When AlB2-type TiB2 in P6/mmm (r2SCAN structure) is calculated with r2SCAN + Boltzmann transport with a constant mean free path (remark: this method missed its lab check), the ordinary weak-field Hall coefficient at 295 K (negative if electron-like) (field along a) is -22.3 ×10⁻¹⁰ m³/C, the ordinary weak-field Hall coefficient at 295 K (negative if electron-like) (field along c) is -14.6 ×10⁻¹⁰ m³/C and the ordinary weak-field Hall coefficient at 295 K (negative if electron-like) (averaged over directions) is -19.7 ×10⁻¹⁰ m³/C.
When wurtzite-type AlN with boron substituted on 2.08% of the cation sites (zero stress, single Al47BN48 SQS, homogeneous polarization switching via the nonpolar h-BN-like phase) is calculated with HSE06 on r2SCAN+rVV10 geometries, the computed band gap (at the transition state) is 4.51 eV.